Simulation summary

Within r2SCAN with HSE06 band edges, a vacant F site in CaBiO(CO3)F (Pcca) (at the allowed chemical potentials that minimize its formation energy) (remark: The perfect crystal gains by a distortion that a defect or a carrier set off in another calculation, so it is probably unstable at 0 K, and these numbers are for the undistorted form) is found to have an energy of defect formation with the Fermi level at the gap centre of -0.41 eV.
Within DFT-r2SCAN, BaCr(PO4)2 (C2/m) is found to have a magnetization M of 0.00 μ_B/atom.
Zn interstitial migration in GaP (zinc-blende, q=+2) was studied in DFT-r2SCAN, where its Em (3D) equals 0.63 eV.
Within DFT-r2SCAN, the (331) surface of cubic K2SiF6 (Fm-3m) (ending in 2 F over KF) is found to have an outward relaxation of surface F atoms relative to the slab center of -0.10 Å.
A N atom occupying an O lattice site in Zr3GeO8 (I-42m) (site multiplicity 8, Wyckoff letter i, coordinates 0.21, 0.21, 0.41) was studied in r2SCAN with HSE06 band edges (remark: further charges may be stable), where its N_unpaired (q = +3) equals 0.00, its N_unpaired (q = +2) equals 1, its N_unpaired (q = +1) equals 0.00 and its N_unpaired (q = -1) equals 0.00.
Within r2SCAN+rVV10 with HSE06 band edges, a vacant Hf site in Hf2TeS6 (C2/m) is found to have a (0/−4) charge transition level above the VBM of 1.11 eV and a (0/−4) charge transition level below the CBM of 0.64 eV.
Within DFT-r2SCAN, a neutral lattice vacancy in omega-phase Zr (2d position, fractional coordinates 1/3, 2/3, 0.5, zirconium-rich environment) is found to have a ΔEf of 1.87 eV. As measured, Zr (β (bcc), Im-3m) has a vacancy formation energy of 1.75 eV.
The (110) surface of Ag2ZnI4 (Pmn21) (ending in I over AgI, from the bulk band edges) was studied in r2SCAN+rVV10, where its valence band maximum below the vacuum level equals 6.13 eV.
Within r2SCAN with HSE06 band edges, a N atom occupying a S lattice site in ordered Cd0.5Zn0.5S (P-4m2) is found to have a N_unpaired (q = 0) of 1 and a N_unpaired (q = -1) of 0.00.
Within DFT-r2SCAN, a (110)-oriented surface of Ca4Rh3H12 (Im-3m) (terminated by a half layer of H, with Ca2RhH2 beneath) is found to have a vacuum work function of 3.26 eV.
Within r2SCAN+rVV10 with HSE06 band edges, Cl on S's site in InSbS (C2/m) (remark: further charges may be stable) is found to have a free-to-bound emission linewidth at 300 K (hole capture in charge state -1) of 0.28 eV.
Within r2SCAN with HSE06 band edges, a vacant Ba site in rhombohedral BaCN2 (at the allowed chemical potentials that minimize its formation energy) (remark: further charges may be stable; By its imaginary polar vibration the perfect crystal would distort at 0 K, and these numbers are for the undistorted form) is found to have an energy of defect formation with the Fermi level at the gap centre of 4.10 eV.